DFT results

amorphous SiO2 with a surface OH density of 4.1 nm⁻², band of the O-H stretch of hydrogen-bonded OH bonded to Si (the lower in wavenumber of 2 such; 2 modes per cell) at the reacting site after the step O-H* + Si(nPr)(OMe)3 → O-Si(OMe)3* + C3H8, lateral cell size 1.5 nm² by PBEsol (remark: one small patch, and a learned potential made the glass; the product may have lower forms) => average length of the stretching bonds 1.005 Å
β-Si3N4(0001) covered with NH2 (6.0 nm⁻²) and NH (6.0 nm⁻²), band of the antisymmetric Si-N stretch of N bonded to Hf and three Si (mixed with the skeletal bend at Si bonded to four N; the higher in wavenumber of 2 such; 4 modes per cell) at the reacting site after the step N-Hf(NH2)(NMe2)2* + NH3 → N-Hf(NH2)2(NMe2)* + HNMe2 (earlier: Hf(NMe2)4 binds at N-H and loses NMe2 as HNMe2, then NH3 replaces the grafted group's NMe2 with NH2, releasing HNMe2), lateral cell size 1.5 nm² by PBEsol (remark: another conformer than in r2SCAN+rVV10; the product may have lower forms) => average length of the stretching bonds 1.734 Å
dimerized Si(100)-(2×1) slab with one Si–OH and one Si–H bond per dimer (all Si–OH on the same side of the row), band of the Si-O stretch of O bonded to Hf and Si (mixed with the Hf-O stretch of O bonded to Hf and Si; one mode per cell) at the reacting site before the step O-H* + O-HfCl3* → (O)2HfCl2* + HCl (earlier: HfCl4 binds at O-H and loses Cl as HCl), lateral cell size 1.2 nm² by rev-vdW-DF2 => average length of the stretching bonds 1.668 Å
pristine Ru(0001), band of the antisymmetric C-H stretch of CH3 bonded to N (2 modes per cell) at the reacting site before the step SiMe3* → SiMe2* + Me* (earlier: SiMe3(NMe2) dissociates at its bond to NMe2), lateral cell size 1.0 nm² by r2SCAN+rVV10 => average length of the stretching bonds 1.100 Å, Cartesian interatomic force constant along the bond 27.9 eV/Å²